Q: What does HSE06 on r²SCAN geometries give for an In atom (neighbours O at 2.06, 2.07 and 2.07 Å; nearest metal Ga at 3.05 Å; 1.63 Å from the defect) with the most spin in its sphere at an O vacancy (charge +1; the missing O was bonded to 2 In and 1 Ga; nearest metals In at 1.6 Å, Ga at 1.9 Å, Zn at 2.5 Å, In at 2.8 Å and Ga at 3.0 Å) in low-density a-InGaZnO4 (ρ = 4.75 g/cm³) (remark: a learned potential made the glass; this form is never the stable one in HSE06)?
A: The s-channel spin population in the atom's projector augmented-wave sphere is 0.073 electrons, the p component of the local spin magnetization in the PAW sphere is 0.081 electrons and the d-projected spin population within the atomic PAW sphere is 0.012 electrons.

Q: What does HSE06 on r²SCAN geometries give for an O atom (neighbours Ga at 1.77 Å (which has 4 O), Ga at 1.85 Å (4 O); 2.72 Å from the defect) at an O vacancy holding one H (charge 0; as H on metal; the missing O was bonded to 3 Ga; nearest metals Ga at 1.7 Å, Ga at 2.2 Å, Ga at 2.3 Å, Zn at 3.2 Å and Ga at 3.5 Å) in amorphous GaZnO_x (Ga/Zn = 5/1) (remark: a learned potential made the glass; this form is never the stable one in HSE06)?
A: The s-channel spin population in the atom's projector augmented-wave sphere is 0.003 electrons and the p component of the local spin magnetization in the PAW sphere is 0.039 electrons.

Task: estimate the LAK on r²SCAN geometries result for an In atom (neighbours O at 2.10, 2.12, 2.15, 2.24 and 2.32 Å; nearest metal Zn at 2.99 Å; 3.68 Å from the defect) at interstitial H (charge 0; as H on metal; nearest metals Zn at 1.7 Å, Zn at 1.8 Å, In at 2.9 Å, In at 3.3 Å and In at 3.5 Å) in amorphous indium gallium zinc oxide with an atomic ratio of In:Ga:Zn = 2:1:2 (remark: a learned potential made the glass; the structure isn't a minimum in HSE06; this form is never the stable one in HSE06).
Answer: s-channel spin population in the atom's projector augmented-wave sphere -0.002 electrons, p component of the local spin magnetization in the PAW sphere -0.002 electrons and d-projected spin population within the atomic PAW sphere 0.000 electrons

Q: What does HSE06 on r²SCAN geometries give for an O atom (neighbours Ga at 1.80 Å (which has 3 O), Zn at 1.92 Å (4 O), Ga at 1.95 Å (5 O); 2.48 Å from the defect) at an O vacancy (charge +1; the missing O was bonded to 2 In, 1 Ga and 1 Zn; nearest metals In at 1.7 Å, Ga at 1.8 Å, Zn at 2.6 Å, In at 2.6 Å and Ga at 3.7 Å) in amorphous indium gallium zinc oxide with an atomic ratio of In:Ga:Zn = 1:3:2 (remark: a learned potential made the glass; this form is never the stable one in HSE06)?
A: The s-channel spin population in the atom's projector augmented-wave sphere is 0.003 electrons and the p component of the local spin magnetization in the PAW sphere is 0.062 electrons.

Task: estimate the HSE06 on r²SCAN geometries result for a Zn atom (neighbours O at 1.89, 1.99 and 2.00 Å; nearest metal Zn at 2.85 Å; 2.96 Å from the defect) at an O vacancy (charge +1; the missing O was bonded to 2 Ga and 1 Zn; nearest metals Ga at 1.7 Å, Ga at 2.9 Å, Zn at 3.0 Å, Ga at 3.0 Å and Ga at 3.7 Å) in amorphous GaZnO_x (Ga/Zn = 1/1) (remark: a learned potential made the glass; this form is never the stable one in HSE06).
Answer: s-channel spin population in the atom's projector augmented-wave sphere 0.001 electrons, p component of the local spin magnetization in the PAW sphere 0.000 electrons and d-projected spin population within the atomic PAW sphere 0.001 electrons

Q: What does r2SCAN give for a Ga atom (neighbours O at 1.83, 1.85, 1.85 and 1.88 Å; nearest metal Ga at 3.08 Å; 5.22 Å from the defect) at an O vacancy (charge +1; the missing O was bonded to 3 In; nearest metals In at 2.0 Å, In at 2.1 Å, In at 2.5 Å, Ga at 3.4 Å and In at 3.4 Å) in amorphous InGaO_x (In/Ga = 1/1) (remark: a learned potential made the glass; this form is never the stable one in HSE06)?
A: The s-channel spin population in the atom's projector augmented-wave sphere is 0.002 electrons, the p component of the local spin magnetization in the PAW sphere is 0.002 electrons and the d-projected spin population within the atomic PAW sphere is 0.001 electrons.

Q: What does HSE06 on r²SCAN geometries give for an O atom (neighbours In at 2.07 Å (which has 4 O), In at 2.11 Å (4 O), In at 2.29 Å (6 O); 3.65 Å from the defect) at an O vacancy (charge +1; the missing O was bonded to 1 In, 2 Ga and 1 Zn; nearest metals In at 2.0 Å, Ga at 2.0 Å, Zn at 2.5 Å, Ga at 2.5 Å and Ga at 3.5 Å) in amorphous indium gallium zinc oxide with an atomic ratio of In:Ga:Zn = 3:2:1 (remark: a learned potential made the glass; this form is never the stable one in HSE06)?
A: The s-channel spin population in the atom's projector augmented-wave sphere is 0.004 electrons and the p component of the local spin magnetization in the PAW sphere is 0.077 electrons.

Q: What does HSE06 on r²SCAN geometries give for an O atom (neighbours Ga at 1.80 Å (which has 3 O), Ga at 1.84 Å (4 O), In at 2.17 Å (6 O); 3.1 Å from the defect) at an O vacancy (charge +1; the missing O was bonded to 1 In and 3 Ga; nearest metals Ga at 1.8 Å, Ga at 1.8 Å, Ga at 2.3 Å, In at 2.8 Å and Ga at 3.1 Å) in amorphous InGaO_x (In/Ga = 1/2) (remark: a learned potential made the glass; this form is never the stable one in HSE06)?
A: The s-channel spin population in the atom's projector augmented-wave sphere is 0.005 electrons and the p component of the local spin magnetization in the PAW sphere is 0.033 electrons.

Task: estimate the HSE06 on r²SCAN geometries result for an H atom (no metal; nearest O at 2.22 and 2.25 Å; H at 0.771 Å) at an O vacancy holding two H (charge +1; as H2; the missing O was bonded to 3 Ga; nearest metals Ga at 1.9 Å, Ga at 2.4 Å, Ga at 2.8 Å, Ga at 3.0 Å and Ga at 3.2 Å) in amorphous indium gallium zinc oxide with an atomic ratio of In:Ga:Zn = 1:4:1 (remark: a learned potential made the glass; this form is never the stable one in HSE06).
Answer: s-channel spin population in the atom's projector augmented-wave sphere 0.064 electrons

Task: estimate the HSE06 on r²SCAN geometries result for a Zn atom (neighbours O at 1.95, 1.96 and 1.97 Å; H at 1.75 and 1.85 Å; nearest metal Zn at 3.01 Å; 1.75 Å from the defect) at an O vacancy holding two H (charge +1; as two H on metals; the missing O was bonded to 4 Zn; nearest metals Zn at 1.8 Å, Zn at 1.9 Å, Zn at 1.9 Å, Zn at 2.1 Å and Ga at 3.5 Å) in amorphous indium gallium zinc oxide with an atomic ratio of In:Ga:Zn = 5:1:6 (remark: a learned potential made the glass; the structure isn't a minimum in HSE06; this form is never the stable one in HSE06).
Answer: s-channel spin population in the atom's projector augmented-wave sphere -0.011 electrons, p component of the local spin magnetization in the PAW sphere -0.004 electrons and d-projected spin population within the atomic PAW sphere 0.060 electrons

Task: estimate the LAK on r²SCAN geometries result for an In atom (neighbours O at 2.14, 2.17, 2.19, 2.21, 2.22 and 2.35 Å; nearest metal Zn at 2.91 Å; 4.28 Å from the defect) at interstitial H (charge 0; as H on metal; nearest metals Zn at 1.7 Å, In at 2.1 Å, In at 2.4 Å, In at 3.0 Å and In at 3.3 Å) in amorphous InZnO_x (In/Zn = 1/1) (remark: a learned potential made the glass; the structure isn't a minimum in HSE06; this form is never the stable one in HSE06).
Answer: s-channel spin population in the atom's projector augmented-wave sphere -0.002 electrons, p component of the local spin magnetization in the PAW sphere 0.000 electrons and d-projected spin population within the atomic PAW sphere 0.001 electrons

Task: estimate the r2SCAN result for an In atom (neighbours O at 2.11, 2.13, 2.15, 2.20 and 2.34 Å; nearest metal Ga at 2.96 Å; 2.34 Å from the defect) at an O vacancy (charge +1; the missing O was bonded to 4 In; nearest metals In at 1.9 Å, In at 2.3 Å, In at 2.5 Å, In at 2.7 Å and In at 3.6 Å) in amorphous indium gallium zinc oxide with an atomic ratio of In:Ga:Zn = 2:1:1 (remark: a learned potential made the glass; this form is never the stable one in HSE06).
Answer: s-channel spin population in the atom's projector augmented-wave sphere 0.011 electrons, p component of the local spin magnetization in the PAW sphere 0.014 electrons and d-projected spin population within the atomic PAW sphere 0.006 electrons

Q: What does HSE06 on r²SCAN geometries give for a Zn atom (neighbours O at 1.92, 1.97 and 1.98 Å; nearest metal Zn at 2.99 Å; 1.75 Å from the defect) at an O vacancy (charge +1; the missing O was bonded to 1 Ga and 2 Zn; nearest metals Zn at 1.8 Å, Ga at 1.8 Å, Ga at 2.8 Å, Zn at 2.9 Å and Zn at 3.4 Å) in amorphous indium gallium zinc oxide with an atomic ratio of In:Ga:Zn = 1:3:6 (remark: a learned potential made the glass; it may ionize in a larger cell; this form is never the stable one in HSE06)?
A: The s-channel spin population in the atom's projector augmented-wave sphere is 0.057 electrons, the p component of the local spin magnetization in the PAW sphere is 0.046 electrons and the d-projected spin population within the atomic PAW sphere is 0.002 electrons.

Q: What does HSE06 on r²SCAN geometries give for a Ga atom (neighbours O at 1.84, 1.85 and 1.93 Å; nearest metal Ga at 2.99 Å; 1.6 Å from the defect) with the most spin in its sphere at an O vacancy (charge +1; the missing O was bonded to 1 In, 1 Ga and 1 Zn; nearest metals Ga at 1.6 Å, In at 2.0 Å, Zn at 2.4 Å, Zn at 3.2 Å and Zn at 3.3 Å) in amorphous indium gallium zinc oxide with an atomic ratio of In:Ga:Zn = 1:1:2 (remark: a learned potential made the glass; this form is never the stable one in HSE06)?
A: The s-channel spin population in the atom's projector augmented-wave sphere is 0.100 electrons, the p component of the local spin magnetization in the PAW sphere is 0.105 electrons and the d-projected spin population within the atomic PAW sphere is 0.006 electrons.

Q: What does HSE06 on r²SCAN geometries give for an O atom (neighbours Zn at 1.99 Å (which has 4 O), In at 2.12 Å (4 O), In at 2.13 Å (6 O), In at 2.45 Å (6 O); 3.62 Å from the defect) at an O vacancy holding one H (charge 0; as H on metal; the missing O was bonded to 3 In and 1 Ga; nearest metals In at 2.0 Å, Ga at 2.1 Å, In at 2.2 Å, In at 2.3 Å and Zn at 3.2 Å) in amorphous indium gallium zinc oxide with an atomic ratio of In:Ga:Zn = 3:1:2 (remark: a learned potential made the glass; it may ionize in a larger cell; this form is never the stable one in HSE06)?
A: The s-channel spin population in the atom's projector augmented-wave sphere is 0.008 electrons and the p component of the local spin magnetization in the PAW sphere is 0.084 electrons.

Task: estimate the LAK on r²SCAN geometries result for a Zn atom (neighbours O at 1.95, 1.97 and 2.06 Å; nearest metal Zn at 2.70 Å; 1.8 Å from the defect) at an O vacancy (charge +1; the missing O was bonded to 1 Ga and 2 Zn; nearest metals Zn at 1.5 Å, Zn at 1.8 Å, Ga at 2.9 Å, Zn at 3.0 Å and Zn at 3.5 Å) in amorphous GaZnO_x (Ga/Zn = 1/5) (remark: a learned potential made the glass; it may ionize in a larger cell; this form is never the stable one in HSE06).
Answer: s-channel spin population in the atom's projector augmented-wave sphere 0.034 electrons, p component of the local spin magnetization in the PAW sphere 0.025 electrons and d-projected spin population within the atomic PAW sphere 0.028 electrons